Simulation summary

AgHg2NpO6 [P-1]; r²SCAN+rVV10; energy spacing of the two uppermost valence bands: 0.81 eV
HfHTeBr [R3m]; r²SCAN+rVV10; E_above_hull: 0.0 meV per atom; cohesive energy Ec: 4.30 eV per atom; calculated density: 7.72 g/cm3; formation energy per atom including spin-orbit coupling: -1.037 eV per atom
VBO4 [P-1]; DFT-r2SCAN; B–O nearest-neighbor distance: 1.44 Å; V–O nearest-neighbor distance: 1.69 Å
NpIrSn [Amm2]; DFT-r2SCAN; Ir–Sn nearest-neighbor distance: 2.76 Å; Np–Ir nearest-neighbor distance: 2.91 Å
Mg2Ag3Zn3 [Pmmm]; DFT-r2SCAN; volume per atom: 16.4 Å^3/atom
Mn4Co8Ga3Ge [R-3m]; DFT-r2SCAN; Vzz at the Ge nucleus: -0.38 ×10²¹ V/m²; germanium electric field gradient (EFG) asymmetry parameter: 0.00; Ge quadrupolar coupling constant CQ (absolute value): 1.82 MHz; maximum germanium nuclear quadrupole resonance (NQR) frequency: 0.303 MHz
Hf2Cu7 [C2/m]; DFT-r2SCAN; Vzz at the Hf nucleus: 7.76 ×10²¹ V/m²; hafnium electric field gradient (EFG) asymmetry parameter: 0.99; Hf quadrupolar coupling constant CQ (absolute value): 632 MHz; maximum hafnium nuclear quadrupole resonance (NQR) frequency: 121 MHz
Ni4Rh4Cu [I4/mmm]; DFT-r2SCAN; Vzz at the Cu nucleus: -0.71 ×10²¹ V/m²; copper electric field gradient (EFG) asymmetry parameter: 0.00; Cu quadrupolar coupling constant CQ (absolute value): 3.80 MHz; maximum copper nuclear quadrupole resonance (NQR) frequency: 1.90 MHz
ErPaN2Se [I4mm]; DFT-r2SCAN; electron effective mass m*: 1.60 m_0
Cs4N2Br3 [C2/c]; r²SCAN+rVV10; E_above_hull: 70 meV per atom; cohesive energy Ec: 3.31 eV per atom; calculated density: 3.63 g/cm3
YCuOTe [P4/nmm]; DFT-r2SCAN; B0: 82 GPa
Cu2CoB2O6 [P21/c]; r²SCAN+U; E_above_hull: 33 meV per atom; calculated density: 4.61 g/cm3